Q: What does N12-SX give for a two-dimensional (2D) nanosheet of SnAt2 [P63mc, no. 186] (3 layers)?
A: The conduction band minimum below the vacuum level is 3.53 eV.

Task: estimate the DFT (LDA) result for Ni_Co (6-fold site) in Co2Al5 [P63/mmc, no. 194] (1 in 8) (remark: doubtful: it includes the strain energy of another functional's geometry).
Answer: substitution energy E_sub 0.12 eV

Q: What does PET-OMAD-S+D3(BJ) (machine-learned potential) give for Be4Si3CN8 [C2, no. 5]?
A: The atomic volume is 7.7 Å³/atom.

Task: estimate the DFT (LDA) result for the (10-10) facet of SrMgAu2Ga2 [P-3m1, no. 164] (7.7 Å film).
Answer: calculated electronic band gap 0.00 eV

Q: What does DFT (LDA) give for Ga substituting for Co (6-fold site) in Zr4Co7Ge6 [Im-3m] (1 in 14) (remark: doubtful: it includes the strain energy of another functional's geometry)?
A: The substitution energy E_sub is 2.30 eV.

Q: What does r2SCAN+rVV10 give for neutral V_Mg in Mg2NiAl3 [P63/mmc, no. 194] (36-atom cell)?
A: The density of states within about 0.4 eV of the Fermi energy is 0.312 states/eV per atom.

Task: estimate the rev-vdW-DF2 result for Sb substituting for In in CuInTe2 [I-42d] (1 in 8) (remark: doubtful: it includes the strain energy of another functional's geometry).
Answer: substitution energy E_sub 1.40 eV

Task: estimate the DFT-r2SCAN result for TiV3C2P2 [P3m1, no. 156].
Answer: lattice constant a 3.092 Å, c-axis length 10.98 Å, density 5.234 g cm⁻³, average nearest-neighbor distance ⟨dNN⟩ 2.166 Å and average bond length from P to its 6 closest atoms 2.438 Å

Q: What does vdW-DF2 give for Ba2AgCu [P-1, no. 2]?
A: The density of states within about 0.4 eV of the Fermi energy is 0.759 states/eV per atom.

Task: estimate the mBEEF result for FePtPdCu [I-4m2].
Answer: density of states within about 0.4 eV of the Fermi energy 0.427 states/eV per atom, near-EF spin polarization -38.03 % and maximum atom-resolved spin moment 3.411 μB

Q: What does MACE-MPA-0 (machine-learned potential) give for the (110) facet of Pb5S3Se2 [I4/mmm, no. 139] (9.0 Å film)?
A: The specific surface energy is 0.23 J/m².

Q: What does DFT-HSE06 give for Zr substituting for Lu in SrLuCuSe3 [Cmcm] (1 in 6)?
A: The lattice constant a is 4.051 Å, the cell length b is 13.55 Å, the c-axis length is 10.44 Å, the average distance from the impurity site to the 6 nearest atoms is 2.786 Å and the volume change per atom is -0.558 %.

Q: What does DFT-PBEsol give for the (010) surface of FeCoSi [Pnma] (3.7 Å film)?
A: The specific surface energy is 2.31 J/m².

Task: estimate the BEEF-vdW result for a (110) surface slab of Pd2AgGa (about 8 Å thick, with Li for the outermost Ag) (remark: doubtful).
Answer: density of states within about 0.2 eV of the Fermi energy 0.309 states/eV per atom

Task: estimate the DFT-HSE06 result for LiVTiSe4 [Cm, no. 8].
Answer: calculated electronic band gap 0.00 eV

Q: What does DFT-r2SCAN give for neutral V_Se in Y8GeSe3S3 [R-3m, no. 166] (30-atom cell, from the pure elements)?
A: The defect formation enthalpy ΔHf is 4.42 eV.

Q: What does OFR2 give for Si substituting for Sn in A15 Nb3Sn [Pm-3n] (1 in 8) (remark: doubtful: it includes the strain energy of another functional's geometry)?
A: The substitution energy E_sub is -0.72 eV.

Task: estimate the DFT-r2SCAN result for Co substituting for Pt in TaMoRu3Pt3 [P-6m2] (1 in 9).
Answer: lattice constant a 5.519 Å, c-axis length 4.401 Å, average distance from the impurity site to the 12 nearest atoms 2.699 Å and volume change per atom -1.271 %

Task: estimate the r2SCAN+D3(BJ) result for Cd substituting for Mg in Mg2Sc2Ag3Zn [P-4m2] (25% Cd).
Answer: density of states within about 0.4 eV of the Fermi energy 0.525 states/eV per atom

Q: What does DFT-PBEsol give for CaCuAs [I41md, no. 109]?
A: The density of states within about 0.4 eV of the Fermi energy is 0.306 states/eV per atom.

Task: estimate the DFT-PBEsol result for the (100) facet of YPd2Zn4 [P42/mnm, no. 136] (7.3 Å film).
Answer: E_vac − EF 4.16 eV

Q: What does DFT (LDA) give for As_S in LaSAt [R-3m, no. 166] (1 in 8)?
A: The total spin magnetic moment of the cell is 1 μB and the maximum atom-resolved spin moment is 0.534 μB.

Q: What does AM05 give for LiFePb2O6 [R3, no. 146] (remark: doubtful: the result may owe much to the strain of another method's geometry)?
A: The density of states within about 0.4 eV of the Fermi energy is 0.413 states/eV per atom, the near-EF spin polarization is -67.96 % and the maximum atom-resolved spin moment is 1.139 μB.

Task: estimate the mBEEF result for PdAsS [P213, no. 198].
Answer: density of states within about 0.4 eV of the Fermi energy 0.428 states/eV per atom

Task: estimate the vdW-DF-cx result for neutral Pd_Te in CrPd5Te [P4/mmm, no. 123] (28-atom cell) (remark: not the ground state).
Answer: density of states within about 0.4 eV of the Fermi energy 0.925 states/eV per atom, near-EF spin polarization 53.88 %, total spin magnetic moment of the cell 12.08 μB and maximum atom-resolved spin moment 3.089 μB

Task: estimate the HISS result for the (11-20) facet of PtBi2Se [R-3m, no. 166] (4.0 Å film).
Answer: density of states within about 0.2 eV of the Fermi energy 0.210 states/eV per atom

Q: What does rev-vdW-DF2 give for neutral V_Te (site 1 of 4) in Ge6SSeTe4 [P1, no. 1] (24-atom cell, from the pure elements) (remark: doubtful: it includes the strain energy of another functional's geometry)?
A: The defect formation enthalpy ΔHf is 2.29 eV.

Task: estimate the PET-OMat-S (machine-learned potential) result for Pb_Ir (site 2 of 2) in TaIr [Pmma, no. 51] (1 in 12).
Answer: substitution energy E_sub 3.21 eV

Q: What does DFT-HSE06 give for LaCuCoP2 [I-4m2]?
A: The density of states within about 0.4 eV of the Fermi energy is 0.292 states/eV per atom.

Task: estimate the DFT-PBEsol result for the (100) facet of Ru3Al2B2 [Cmmm, no. 65] (7.6 Å film).
Answer: density of states within about 0.2 eV of the Fermi energy 0.545 states/eV per atom

Measurements on undoped InGaZnO4 (phase not stated) find a band gap of 3.4 eV.
Q: What does RS-DDH give for Sc substituting for Ga in InGaZnO4 [R3m] (1 in 7)?
A: The calculated largest gap near EF is 3.793 eV and the calculated electronic gap between occupied and empty levels is 3.793 eV.

Task: estimate the DFT-HSE06 result for a (100) surface slab of MgRuGa (about 10 Å thick (on the ordered crystal's own axes)).
Answer: E_vac − EF 4.23 eV